Computed values

| Compound | Space group | Case | Theory | Remark | Result |
|---|---|---|---|---|---|
| FeCrNbTa (110) | #99 | 4.3 Å thick film | HISS | - | work function 4.57 eV |
| YFe2GeP | I4mm | (100) surface, 3.9 Å film | GGA-PBEsol | - | work function 4.16 eV |
| Sn<sub>2</sub>In<sub>2</sub>Cu (010) | #15 | 11.5 Å thick film | HSE | doubtful: it includes the strain energy of another functional's geometry | surface energy 0.35 J/m2 |
| aluminum diboride (AlB<sub>2</sub>) | #191 | (10-11)-oriented surface, 14.2 Å thick film | HISS | - | computed band gap 0.00 eV |
| MgSr<sub>3</sub>P | #221 | substitutional selenium on the phosphorus site, 1-in-8 replacement | r2SCAN+SOC | - | density of states within about 0.4 eV of the Fermi level 0.808 states/eV per atom |
| Co<sub>2</sub>CsS<sub>2</sub> | #139 | - | HSE12s | - | net moment 1.00 μB/atom |
| Pt<sub>5</sub>Ti<sub>5</sub>Ge<sub>3</sub>Si<sub>2</sub> | #8 | substitutional gallium on the silicon site (site 2 of 2), 1-in-6 replacement | r2SCAN+rVV10 | - | computed widest gap near the Fermi level 1.036 eV; computed gap between filled and empty levels 0.000 eV |
| RhMnSrGe<sub>2</sub> | - | (100)-oriented film, ca. 8 Å thick | GGA-PBEsol | - | density of states within about 0.2 eV of the Fermi level 0.559 states/eV per atom; spin polarisation near the Fermi level -0.92 %; largest spin moment on one atom 3.238 μB |
| Zr2TiRh3 | Immm | - | r²SCAN | - | volume 17.0 Å³/atom |
| Mo2CrIr5 | Amm2 | neutral C interstitial, 32-atom cell, from the pure elements | MACE-MPA-0 (machine-learned potential) | - | defect formation energy 1.49 eV |
| NbTaN | #11 | - | HSE12 | - | density of states within about 0.2 eV of the Fermi level 0.278 states/eV per atom |
| Ag2SiSTe2 | Cmc21 | - | r²SCAN | - | hole mass (harmonic mean over directions) 0.682 m_e |
| Ni<sub>2</sub>YbSi<sub>2</sub> | #139 | substitutional platinum on the nickel site, 1-in-10 replacement | HSE12 | - | density of states within about 0.4 eV of the Fermi level 0.418 states/eV per atom |
| MgTiCu4 | P4/mmm | neutral Cu vacancy (14-fold site), 24-atom cell, from the pure elements | MACE-MPA-0 (machine-learned potential) | - | defect formation energy 1.26 eV |
| ilmenite-type magnesium metagermanate (10-11) | #148 | 16.4 Å thick film | r²SCAN | - | surface energy 1.82 J/m2 |
| InZr<sub>4</sub>SiC<sub>2</sub> | #187 | - | r²SCAN | - | density of states within about 0.4 eV of the Fermi level 0.343 states/eV per atom |